Calculated properties

crystal & symmetry & case & method & remark & result \\
\hline
α-cristobalite SiO$_{2}$(101) with a single-silanol density of 4.9 nm⁻² & - & band of the bend of OH bonded to Si (mixed with the Si-O stretch of OH bonded to Si; the 2nd highest in wavenumber of 3 such; 4 modes per cell) at the reacting site after the step Hf-O-H* + ZrCl4 → Hf-O-ZrCl3* + HCl (earlier: HfCl4 binds at O-H and loses Cl as HCl, then H2O replaces the grafted group's Cl with OH, releasing HCl (three times)), 1.6 nm² cell & GGA-PBEsol & such values missed their lab check in r2SCAN+rVV10; the product may have lower forms & mean harmonic wavenumber weighted by IR intensity 931 1/cm \\
gaseous GeFBr2⁺ & - & singlet, cation of: dibromofluorogermyl radical & ωB97X-D3(BJ) & - & mode 1 harmonic frequency (6 modes sorted low to high) 99 1/cm; mode 2 harmonic frequency (6 modes sorted low to high) 153 1/cm; mode 3 harmonic frequency (6 modes sorted low to high) 187 1/cm; mode 4 harmonic frequency (6 modes sorted low to high) 314 1/cm; mode 5 harmonic frequency (6 modes sorted low to high) 449 1/cm; mode 6 harmonic frequency (6 modes sorted low to high) 816 1/cm \\
diamond-cubic Ge & Fd-3m & Sb on Ge's site next to interstitial H, at the measured lattice, charge 0, C3v symmetry, local vibrational mode: the highest of 2, mainly a stretch of Ge-H & r²SCAN & the cell may be too small & harmonic wavenumber 1729 1/cm; ω$_{harm}$ (64-site cell, 1 k-point) 1732 1/cm; harmonic frequency with the defect's H replaced by D 1229 1/cm \\
β-Si$_{3}$N$_{4}$(0001) surface terminated with 6.0 NH$_{2}$ and 6.0 NH per nm² & - & band of the antisymmetric C-H stretch of CH3 bonded to Si (4 modes per cell) at the reacting site after the step N-H* + SiMe3Cl → N-SiMe2Cl* + CH4, 1.5 nm² cell & GGA-PBEsol & such values missed their lab check in r2SCAN+rVV10; the product may have lower forms & mean harmonic wavenumber weighted by IR intensity 3043 1/cm \\
gaseous GaO2⁻ & - & singlet, anion of: gallium dioxide & ωB97X-D3(BJ) & - & mode 1 harmonic frequency (4 modes sorted low to high) 225 1/cm; mode 2 harmonic frequency (4 modes sorted low to high) 228 1/cm; mode 3 harmonic frequency (4 modes sorted low to high) 798 1/cm; mode 4 harmonic frequency (4 modes sorted low to high) 946 1/cm \\
Si(110) slab with H atoms on the remaining surface sites & - & band of the bend of SiH bonded to three Si (mixed with the rock of BH2 bonded to Si; 7 modes per cell) at the reacting site after the step BH3(g) → BH2* + H* (at two bonded surface atoms (bare Si and bare Si)), 1.3 nm² cell & rev-vdW-DF2 & the product may have lower forms & mean harmonic wavenumber weighted by IR intensity 611 1/cm \\
otherwise H-covered 3C-SiC(001)-2×1 & - & band of the bend of SiH bonded to two C and Si (the lower in wavenumber of 2 such; one mode per cell) at the reacting site after the step C2H2(g) → C2H2* (at the two atoms of one dimer (bare Si and bare Si)), 1.5 nm² cell & GGA-PBEsol & the product may have lower forms; less sure, as it couples to atoms that were held & harmonic wavenumber 621 1/cm \\
HfO$_{2}$ & Pca2$_{1}$ & complex formed by a nitrogen-for-oxygen substitution and a hydrogen interstitial defect (N$_{\mathrm{O}}$–H$_{\mathrm{i}}$), charge 0, at a 3-fold site of O, C1 symmetry, local vibrational mode: the highest of 3, mainly a stretch of N-H & HSE06 at r2SCAN's lattice & - & harmonic wavenumber 3464 1/cm \\
wurtzite GaN & P63mc & B on Ga's site next to F on N's site, charge 0, C3v symmetry, local vibrational mode: the 3rd highest of 5 & r²SCAN & may lie within the host's longitudinal optical band & harmonic wavenumber 778 1/cm \\
gaseous TiClBr & - & name: bromochlorotitanium & ωB97X-D3(BJ) & - & mode 1 harmonic frequency (4 modes sorted low to high) 18 1/cm; mode 2 harmonic frequency (4 modes sorted low to high) 22 1/cm; mode 3 harmonic frequency (4 modes sorted low to high) 258 1/cm; mode 4 harmonic frequency (4 modes sorted low to high) 457 1/cm \\
beta-Ga2O3 & C2/m & C on O's site, charge -1, at a 3-fold site of O, Cs symmetry, local vibrational mode: the 2nd highest of 2 & RPBE at r2SCAN's lattice & its lab check passed, but had no case like this & harmonic wavenumber 847 1/cm \\
bare AlN(10-10) & - & band of the rock of CH3 bonded to N (the 2nd highest in wavenumber of 4 such; one mode per cell) at the reacting site after the step SiMe3(NMe2) → SiMe3* + NMe2*, 0.9 nm² cell & rev-vdW-DF2 & the product may have lower forms & harmonic wavenumber 1114 1/cm \\
rhombohedral perovskite AlLaO$_{3}$ & - & complex formed by an oxygen vacancy and a hydrogen interstitial defect (V$_{\mathrm{O}}$–H$_{\mathrm{i}}$), charge +1, C2 symmetry, local vibrational mode: the 2nd highest of 3 & PBEsol at r2SCAN's lattice & the H fills the vacancy & ω$_{harm}$ (80-site cell, 1 k-point) 979 1/cm \\